Simulation summary

crystal; case; theory; remark; result
reaction H₂* + Cl* → HCl* + H* on Mo(110) precovered with 8.9 Cl per nm²; cell cross-section 1.12 nm^2; harmonic transition-state theory on r2SCAN+rVV10//rev-vdW-DF2; "the same calculation in rev-vdW-DF2 missed its lab check on clean surfaces' barriers; the barrier may be too high, as the path starts above the reactants' lowest state; the layer rearranges into a higher form than its reference, and a lower one may exist"; "log10 of the forward reaction rate per site in s⁻¹ at unit coverages and 200 °C -2.6; log10 of the forward reaction rate per site in s⁻¹ at unit coverages and 300 °C -0.6; log10 of the forward reaction rate per site in s⁻¹ at unit coverages and 400 °C 0.8"
the reaction CCHCHC(C)CHC* → CCHCHCCHC* + C* on Rh(111); -; harmonic transition-state theory on optB88-vdW//rev-vdW-DF2; "the same calculation in rev-vdW-DF2 missed its lab check on barriers; the saddle has no imaginary mode on a rigid slab; the barrier may be too low, as DFT didn't follow the whole path"; "log10(k1/s⁻¹), forward step, T = 200 °C 0.7; log10(k1/s⁻¹), forward step, T = 300 °C 2.9; log10(k1/s⁻¹), forward step, T = 400 °C 4.4; log10(k_rev/s⁻¹) at 300 °C, per site at unit coverages 4.9"